r²SCAN predicts that tetragonal Hf6ZnGa in No. 123 has a volume of 19.7 Å3/atom. r²SCAN gives monoclinic ZnSnGe2O6 in No. 15 a volume of 14.6 Å3/atom. r²SCAN predicts that orthorhombic Y4C2O in No. 74 has a volume of 18.3 Å3/atom. r²SCAN gives cubic HfCo4Zn in No. 216 a volume of 12.8 Å3/atom. r²SCAN+U gives monoclinic Ni3(P2O7)2 in No. 14 a volume of 11.3 Å3/atom. r²SCAN predicts that monoclinic La8IrPt2 in No. 12 has a volume of 33.0 Å3/atom. r²SCAN predicts that monoclinic CrTi4Se8 in No. 12 has a volume of 21.1 Å3/atom. r²SCAN+U predicts that triclinic FeCrF5 in No. 2 has a volume of 12.7 Å3/atom. r²SCAN predicts that monoclinic SrCo3P2 in No. 12 has a volume of 15.0 Å3/atom. r²SCAN predicts that monoclinic K2MgPd3F12 in No. 12 has a volume of 16.7 Å3/atom. r²SCAN gives TaWCo6 in P-6m2 a volume of 11.7 Å3/atom. r²SCAN gives MnInAlS4 in Imma a volume of 20.3 Å3/atom. r²SCAN predicts that MnPt8 in I4/mmm has a volume of 15.1 Å3/atom. r²SCAN gives rhombohedral Au2SbTe in No. 160 a volume of 23.9 Å3/atom. r²SCAN+rVV10 gives Y2SnI2 in R-3m a volume of 35.0 Å3/atom. r²SCAN predicts that monoclinic Ag5BiSe4 in No. 12 has a volume of 23.0 Å3/atom. r²SCAN+rVV10 gives Sr5Sb2OS in P4/mmm a volume of 30.3 Å3/atom. r²SCAN predicts that orthorhombic Ru2ZrSi in No. 63 has a volume of 15.1 Å3/atom. r²SCAN+U predicts that BaMnNpO5 in C2/c has a volume of 16.7 Å3/atom. r²SCAN gives TlTaSi3O9 in P-6c2 a volume of 14.2 Å3/atom. r²SCAN+rVV10 gives triclinic C11H19Cl2FeN2PS in No. 2 a volume of 10.4 Å3/atom. r²SCAN gives rhombohedral Ag12Au6Al in No. 148 a volume of 17.8 Å3/atom. r²SCAN predicts that trigonal TlMnTeO6 in No. 149 has a volume of 13.0 Å3/atom. r²SCAN+U+rVV10 gives trigonal Rb3Ag2MnCl9 in No. 164 a volume of 25.6 Å3/atom.